Calculated properties

- D022 TaAl3 (I4/mmm, tetragonal), Re-on-Al substitution (site 1 of 2), 1 in 27: r2SCAN meta-GGA electronic DOS in a window of about ±0.4 eV centered on the Fermi energy 0.295 states/eV per atom
- MgYSc4Se8 (R3m, rhombohedral), neutral Se monovacancy (next to 4 Sc), 28-atom cell: mBEEF electronic DOS in a window of about ±0.4 eV centered on the Fermi energy 0.616 states/eV per atom
- RuWO5 (Amm2, orthorhombic): r²SCAN+rVV10 electronic DOS in a window of about ±0.4 eV centered on the Fermi energy 0.234 states/eV per atom
- Pd8In2Bi (P4/mmm), neutral Bi interstitial, 33-atom cell: r2SCAN meta-GGA (remark: doubtful: the average over energy may be far from the value at the Fermi level itself, and can even change the other way) electronic DOS in a window of about ±0.4 eV centered on the Fermi energy 0.372 states/eV per atom
- Ta5Nb2MoC8 (C2/m): HSE06 hybrid DFT electronic DOS in a window of about ±0.4 eV centered on the Fermi energy 0.274 states/eV per atom
- MgLa5Sc2 (I4mm, tetragonal), In-on-Mg substitution, 1 in 4: SCAN+rVV10 electronic DOS in a window of about ±0.4 eV centered on the Fermi energy 1.213 states/eV per atom
- YNbSn (P4/nmm, tetragonal), neutral Sn monovacancy, 24-atom cell: DFT (PBEsol) electronic DOS in a window of about ±0.4 eV centered on the Fermi energy 0.947 states/eV per atom
- Ti2TaRu6Al3 (P-3m1, trigonal), neutral Al monovacancy (site 1 of 2), 36-atom cell: r²SCAN+D3(BJ) electronic DOS in a window of about ±0.4 eV centered on the Fermi energy 0.686 states/eV per atom
- Fe2TlS2 (I4/mmm), neutral H interstitial, 25-atom cell: BLYP electronic DOS in a window of about ±0.4 eV centered on the Fermi energy 0.558 states/eV per atom
- NiAl2O4 (I41/amd): mBEEF (remark: doubtful: the cells may be in different spin or electronic states, so their differences needn't come from the stated change) electronic DOS in a window of about ±0.4 eV centered on the Fermi energy 0.444 states/eV per atom, maximum atom-resolved spin moment 1.651 μ_B
- CaAg3Ga2 (P6/mmm, hexagonal), neutral Ga monovacancy, 36-atom cell: N12 electronic DOS in a window of about ±0.4 eV centered on the Fermi energy 0.393 states/eV per atom
- MnNi5Sb (P4/mmm, tetragonal): r²SCAN-L electronic DOS in a window of about ±0.4 eV centered on the Fermi energy 0.790 states/eV per atom, spin polarisation in the vicinity of the Fermi level 13.47 %, maximum atom-resolved spin moment 3.406 μ_B
- Sr4AuZn3 (Pmm2), neutral Zn vacancy (site 3 of 3), 32-atom cell: DFT (PBEsol) electronic DOS in a window of about ±0.4 eV centered on the Fermi energy 0.797 states/eV per atom
- Y8C4Bi (C2/m, monoclinic), neutral Y monovacancy (site 4 of 4), 26-atom cell: HSE12s electronic DOS in a window of about ±0.4 eV centered on the Fermi energy 0.489 states/eV per atom
- Ta3Nb2Fe (Cmmm, orthorhombic), neutral Ta monovacancy (next to 4 Fe, 4 Nb and 6 Ta), 24-atom cell: r2SCAN meta-GGA electronic DOS in a window of about ±0.4 eV centered on the Fermi energy 1.100 states/eV per atom, spin polarisation in the vicinity of the Fermi level -0.21 %, total spin moment per cell 4.048 μ_B, maximum atom-resolved spin moment 2.317 μ_B
- W4MoC5 (P-6m2, hexagonal), O-on-C substitution (site 1 of 3), 2.86% O: HSE06 hybrid DFT electronic DOS in a window of about ±0.4 eV centered on the Fermi energy 0.084 states/eV per atom
- Sc6Al2CO (Fm-3m, cubic), neutral Sc monovacancy, 30-atom cell: vdW-DF3-opt1 electronic DOS in a window of about ±0.4 eV centered on the Fermi energy 0.471 states/eV per atom
- SnSbAs2 (R3m, rhombohedral), Bi-on-Sn substitution, 25% Bi: r2SCAN meta-GGA electronic DOS in a window of about ±0.4 eV centered on the Fermi energy 0.339 states/eV per atom
- Cr2Ti3NbN6 (P3m1): HSE06 hybrid DFT electronic DOS in a window of about ±0.4 eV centered on the Fermi energy 0.251 states/eV per atom, spin polarisation in the vicinity of the Fermi level -9.79 %, maximum atom-resolved spin moment 2.569 μ_B
- Y8GaGe3Te4 (R-3m), Sn substituting for Ge, 1 in 6: BEEF-vdW electronic DOS in a window of about ±0.4 eV centered on the Fermi energy 0.446 states/eV per atom
- ScHfZr2N (P2/m, monoclinic), W-on-Zr substitution, 1 in 12: mBEEF electronic DOS in a window of about ±0.4 eV centered on the Fermi energy 0.886 states/eV per atom
- TaPd2 (Immm), Ti substituting for Ta, 1 in 9: r2SCAN meta-GGA electronic DOS in a window of about ±0.4 eV centered on the Fermi energy 0.570 states/eV per atom
- VSe2 (C2/m, monoclinic): DFT-LDA electronic DOS in a window of about ±0.4 eV centered on the Fermi energy 0.653 states/eV per atom
- Sc2NbZn (P4/mmm, tetragonal): r²SCAN-L (remark: doubtful: the average over energy may be far from the value at the Fermi level itself, and can even change the other way) electronic DOS in a window of about ±0.4 eV centered on the Fermi energy 0.902 states/eV per atom
- Au7Ag2In2 (C2/m, monoclinic), neutral Au monovacancy (11-fold site), 33-atom cell: DFT (PBEsol) electronic DOS in a window of about ±0.4 eV centered on the Fermi energy 0.318 states/eV per atom
- HfZr7N8 (P-6m2, hexagonal), O-on-N substitution (site 1 of 4), 4.17% O: BEEF-vdW electronic DOS in a window of about ±0.4 eV centered on the Fermi energy 0.286 states/eV per atom
- Ta2WSe2Te4 (P3m1, trigonal), Br-on-Se substitution (site 1 of 2), 1 in 8: rev-vdW-DF2 (remark: doubtful: the cells may differ in a second way, such as a distortion that only some of them made, so their differences needn't come from the stated change) electronic DOS in a window of about ±0.4 eV centered on the Fermi energy 0.629 states/eV per atom
- Li8Pb3 (C2/m, monoclinic), Cd-on-Pb substitution (14-fold site), 1 in 9: DFT (PBEsol) electronic DOS in a window of about ±0.4 eV centered on the Fermi energy 0.258 states/eV per atom
- HfRuRhIn (F-43m, cubic), neutral Hf monovacancy, 32-atom cell: DFT (PBEsol) electronic DOS in a window of about ±0.4 eV centered on the Fermi energy 0.435 states/eV per atom
- ScNiNO (Pmmm, orthorhombic): DFT (PBEsol) electronic DOS in a window of about ±0.4 eV centered on the Fermi energy 0.328 states/eV per atom, maximum atom-resolved spin moment 1.150 μ_B
- V5Mo (P-3m1, trigonal), neutral Mo monovacancy, 36-atom cell: r²SCAN+SOC electronic DOS in a window of about ±0.4 eV centered on the Fermi energy 1.385 states/eV per atom
- Cu4AgPd2In3Sn2 (Cm, monoclinic): HSE06 hybrid DFT electronic DOS in a window of about ±0.4 eV centered on the Fermi energy 0.306 states/eV per atom